First-principles data

According to PBE, Cu2Ni(CN)3 (Cmc2_1, orthorhombic) (compare: elements) has an electronic band gap at the PBE level of 0.00 eV.
At the PBE level, CsMgBi (P4/nmm, tetragonal) shows a net magnetization of 0.0 μ_B/atom.
According to r2SCAN+D4, (SCl2F)(BF4) (Cm, monoclinic) has a calculated lowest direct bandgap of 4.71 eV.
According to r2SCAN+U, Cs2NaTiF6 (C2/m) (remark: the magnetic order is undecided) has a net magnetization of 0.1 μ_B/atom.